DFT results

* BaLa4Y5 (space group P-6m2): DFT-PBE ρ_calc 5.24 g/cm³, energy relative to the most stable decomposition products 45 meV per atom, cohesive energy of the solid 3.94 eV/atom, electronic DOS g(EF) 1.52 per eV per atom